Calculated properties

At the r2SCAN molecular dynamics level, the recoil ejection of Si(OH) from the surface of Si$_{0.5}$Ge$_{0.5}$(100) with each dimer's Si capped by OH and its Ge by H, in an anti-aligned (alternating-side) pattern along the row (kick along the outward normal to the group Si(OH) as a whole, which has 2 Si-Ge and 1 Si-Si bonds to the surface and whose Si lies 2.13 Å below the highest atom, 1.22 nm² cell at 0 K, one trajectory after a recoil of 8.098 eV) shows a normal kinetic energy of Si(OH) at 103.3 fs of 1.04 eV and a normal kinetic energy of Si(OH) at 128.52 fs of 0.83 eV.